1. Ti3TaSi8 (Cm): r2SCAN+SOC density of states within about 0.4 eV of the Fermi level 0.301 states/eV per atom